[optB88-vdW] Ti2PdS6 in P-1, no. 2 (remark: doubtful: it includes the strain energy of another functional's geometry): formation energy = -1.1 eV/atom
[DFT (PBEsol)] Hf3Co6B3Si2Ge in Fmm2 (remark: doubtful: it relaxed to a cell whose proportions differ from the given one's by over 8%): formation energy = -0.7 eV/atom